An N atom (in H3N2; bonded to H and N, and to 2 Pt of the surface) of the adsorbed product of the step N2H4 → NHNH2* + H* (N2H4 dissociates at a bond to H) on bare (111)-oriented platinum surface (coverage 0.94 per nm²) was studied in RPBE ΔSCF on r2SCAN+rVV10 geometries (remark: the program warned about the relaxation's electronic state; the product may have lower forms), where its N 1s binding energy (referenced to the Fermi level, calibrated to one measured line) equals 399.56 eV.

Within r2SCAN ΔSCF on r2SCAN+rVV10 geometries, an N atom (bonded to 2 C and Hf; one of 2 alike) of intact adsorbed Hf(NEtMe)4 on clean C54-TiSi2(001) (coverage 0.64 per nm²) (remark: its lab check passed, but had no case like this; the thin slab distorts; the surface is metastable, as it has a lower form; the hole is probably overscreened in this small cell; a charge-transfer final state, so the main line may lie higher) is found to have a N 1s binding energy (referenced to the Fermi level, calibrated to one measured line) of 398.24 eV.

A surface N atom (bonded to H and 2 Si; level with the adsorbate-free surface's top heavy atom) beside reacted HCl (split into Cl (on Si) and H (on N)) on bare (10-10) face of beta-Si3N4 (coverage 0.76 per nm²) was studied in PBEsol ΔSCF on r2SCAN+rVV10 geometries (remark: its lab check passed, but had no case like this; other products may be lower), where its N 1s core-level binding energy (CLBE, from the surface's pre-adsorption vacuum level, aligned to one measured peak) equals 403.49 eV and its binding energy offset of the nitrogen 1s photoemission peak from the substrate's own peak equals -0.17 eV.

An N atom (bonded to 2 N, and to Ti of the surface) of intact adsorbed benzotriazole on (001)-oriented anatase TiO2 after surface hydroxylation (4.7 × 10¹⁴ terminal OH groups/cm²) (coverage 0.78 per nm²) was studied in PBEsol ΔSCF on r2SCAN+rVV10 geometries (remark: its lab check passed, but had no case like this; the real surface's full reconstruction is left out), where its N 1s core-level binding energy (CLBE, from the surface's pre-adsorption vacuum level, aligned to one measured peak) equals 406.44 eV.

An N atom (in C8H24N4Ta; bonded to 2 C and Ta, and to Ge of the surface) of the adsorbed product of the step Ta(NMe2)5 → Ta(NMe2)4* + NMe2* on bare Ge(100) p(2×2) surface with tilted dimers (coverage 0.78 per nm²) was studied in HSE06 ΔSCF on r2SCAN+rVV10 geometries (remark: its lab check passed, but had no case like this; the product may have lower forms), where its N 1s core-level binding energy (CLBE, from the surface's pre-adsorption vacuum level, aligned to one measured peak) equals 404.35 eV.

An N atom (bonded to 2 C and Sn; N-C 1.44 to 1.45 Å, N-Sn 2.03 Å; one of 2 alike) of intact adsorbed Sn(NMe2)4 on bare TiN (100) substrate (coverage 0.86 per nm²) was studied in PBEsol ΔSCF on r2SCAN+rVV10 geometries (remark: its lab check passed, but had no case like this; at best metastable, as a reacted form is lower; the hole is probably overscreened in this small cell), where its N 1s binding energy (referenced to the Fermi level, calibrated to one measured line) equals 399.20 eV and its binding energy offset of the nitrogen 1s photoemission peak from the substrate's own peak equals 1.76 eV.

A surface N atom (bonded to 3 Ga, and to Mg of the adsorbate; level with the adsorbate-free surface's top heavy atom) beside intact adsorbed MgCp2 on bare GaN (10-10) substrate (coverage 1.01 per nm²) was studied in PBEsol ΔSCF on r2SCAN+rVV10 geometries (remark: its lab check passed, but had no case like this; partly dissociated, with a bond stretched by over 18%), where its N 1s core-level binding energy (CLBE, from the surface's pre-adsorption vacuum level, aligned to one measured peak) equals 401.61 eV and its binding energy offset of the nitrogen 1s photoemission peak from the substrate's own peak equals -0.47 eV.

Within PBEsol ΔSCF on r2SCAN+rVV10 geometries, an N atom (bonded to 3 H, and to Hf of the surface; donating an H bond to F) of intact adsorbed NH3 on non-crystalline HfO2 carrying 6.7 fluorine atoms per nm² of surface (coverage 0.84 per nm²) (remark: its lab check passed, but had no case like this; one small patch, and a learned potential made the glass; the surface is metastable, as it has a lower form; a bond of the surface opens) is found to have a N 1s core-level binding energy (CLBE, from the surface's pre-adsorption vacuum level, aligned to one measured peak) of 406.30 eV.